Calculated properties

Ag2HgGeTeSSe2 (No. 1); MACE-MPA-0 (machine-learned potential); shear modulus (Hill average) 8.75 GPa; Young's modulus (Hill average) 23.89 GPa; highest zone-centre vibration of the computed cell 321.5 cm⁻¹; energy of mixing from Ag2HgGeS2Se2 and Ag2HgGeTe2Se2 in the C2 structure 6.284 meV/atom; Poisson's ratio (Hill average) 0.365; longitudinal speed of sound in a polycrystal 2.636 km/s
CaTiN2 (No. 166); PBEsol; density of states within about 0.2 eV of the Fermi level 0.031 states/eV per atom; shear modulus (Hill average) 143.0 GPa; Young's modulus (Hill average) 343.6 GPa; elastic constant C11 377.6 GPa; elastic constant C12 99.77 GPa; elastic constant C13 88.91 GPa
beta-cristobalite silicon dioxide (No. 122), +4.5% shear, axes [110] and [001]; r2SCAN; energy relative to the unstrained cell 2.458 meV/atom; shear stress 1.131 GPa
MoRu4Al3 (P4/mmm); PET-OMat-S (machine-learned potential); shear modulus (Hill average) 107.5 GPa; Young's modulus (Hill average) 278.0 GPa; elastic constant C11 366.6 GPa; elastic constant C12 160.3 GPa; elastic constant C13 143.5 GPa; elastic constant C33 384.1 GPa
Ca2Hf3O8 (No. 12), +1.5% shear, axes [100] and [010]; r2SCAN; mean distance to the nearest neighbour 2.103 Å; shortest distance from Hf to its first shell of neighbours 2.027 Å; longest distance from Hf to its first shell of neighbours 2.196 Å
NbFe2Ni (P4/mmm), at 2.5 GPa; r2SCAN; density of states within about 0.2 eV of the Fermi level 0.492 states/eV per atom; mean Fermi velocity 3.796 10⁵ m/s; spin polarisation near the Fermi level -90.41 %; largest spin moment on one atom 2.068 μB
Al4PNSb2 (No. 38); r2SCAN; density of states within about 0.2 eV of the Fermi level 0.201 states/eV per atom
In2Al2N3As (No. 6), -1% (001) biaxial strain; HSE06; computed band gap 0.00 eV
Ra2Ba3SrSe6 (Cm); PBEsol (remark: doubtful: it relaxed to a cell whose proportions differ from the given one's by over 8%); hole mass (harmonic mean over directions) 0.447 m_e; shear modulus (Hill average) 22.49 GPa; Young's modulus (Hill average) 56.76 GPa; highest zone-centre vibration of the computed cell 157.9 cm⁻¹; energy of mixing from RaSr2Se3 and RaBa2Se3 in the P-3m1 structure 4.808 meV/atom; Poisson's ratio (Hill average) 0.262
Ca2Zn3 (No. 164); HSE06; density of states within about 0.2 eV of the Fermi level 0.470 states/eV per atom
TaZrN2 (No. 189), fixed TaNbN2 cell; PBEsol; density of states within about 0.4 eV of the Fermi level 0.447 states/eV per atom
Ba2H2BrCl3 (No. 6); N12; static dielectric constant 8.9
half-Heusler VNiSb, 2.5 GPa; r2SCAN; lattice constant a 5.830 Å; density 7.755 g/cm³; mean distance to the nearest neighbour 2.525 Å [experiment: VNiSb (half-Heusler, F-43m) at ambient pressure: a = 5.78 Å]
La2Ir2Ni (Immm), +1.5% biaxial strain in the (001) plane; r2SCAN+rVV10; volume 21.1 Å³ per atom
CuIn3N2S2 (P-4m2); HSE06 (remark: without LO-TO splitting); highest zone-center phonon frequency 533 cm⁻¹
CaCuPtSi2 (No. 119), +1.2% (001) biaxial strain; HSEsol; lowest optical phonon at the zone centre (negative if imaginary) 84.82 cm⁻¹
GeSi7C8 (F-43m); PBEsol+D3(BJ) (remark: doubtful: it includes the strain energy of another functional's geometry); formation energy -0.20 eV per atom
Zr2RuZn2 (I4/mmm); BEEF-vdW; formation energy -0.31 eV per atom
PtMoTe4 (P-6m2); LDA; volume 23.8 Å³ per atom
ZnY2O4 (No. 227); LDA; mean electron effective mass 0.34 electron masses
ordered Hf0.5Ti0.5O2 (No. 109), +1.2% axial strain in the [001] direction; PET-OMat-S+D3(BJ) (machine-learned potential); energy relative to the unstrained cell 1.945 meV/atom; uniaxial stress, positive in tension 4.465 GPa
ordered Ta3Te1.5S0.5 (No. 38), -3% [010] uniaxial strain, lateral dimensions fixed; optB86b-vdW; density of states within about 0.2 eV of the Fermi level 0.602 states/eV per atom
FrPtF6 (No. 166), +2% biaxial strain in (0001), no Poisson relaxation; r2SCAN; computed band gap 0.00 eV
MgSc3Ag2 (No. 123); PBEsol (remark: without LO-TO splitting); highest zone-center phonon frequency 261 cm⁻¹
Ti2CGe MAX phase, +0.5% (10-10) biaxial strain; MACE-MPA-0 (machine-learned potential); volume 13.5 Å³ per atom
B2PSb (No. 26); PBEsol; formation energy 0.05 eV per atom
ZrAuGa (No. 216); PET-OMAD-S (machine-learned potential) (remark: without LO-TO splitting); highest zone-center phonon frequency 200 cm⁻¹
wurtzite Si0.5Ge0.5, +3.6% shear, axes [11-20] and [0001]; r2SCAN; energy relative to the unstrained cell 4.367 meV/atom; shear stress 1.823 GPa
Cs3Cl2Br (No. 164); HSE06; density 3.341 g/cm³; mean distance to the nearest neighbour 3.553 Å; lattice constant a 5.047 Å; lattice constant c 12.38 Å; mean distance from the Cs site to its 6 nearest neighbours 3.571 Å
Hf2Ir (No. 139); PBEsol (remark: without LO-TO splitting); highest zone-center phonon frequency 178 cm⁻¹
Be4S3O (No. 38); r2SCAN; mean electron effective mass 0.54 electron masses
Mg3Zn3S2Se2Te2 (P1); PBEsol; volume 24.9 Å³ per atom